Calculated properties

interstitial H near the interface of HfO2 on Ge(001), 3.9 Å into the Ge from interface 1, the upper (001) face of Ge against HfO2, bonded to 1 Ge at charge +1, bonded to 1 Ge at charge -1; r²SCAN (remark: one site in one model; one charge is only metastable; includes a wider rearrangement of the stack; not converged with the cell's size; its depth differs with its charge; the same calculation in HSE06 missed its lab check); transition level above valence band of Ge (+1/0): 2.53 eV; transition level above valence band of Ge (+1/-1): 1.30 eV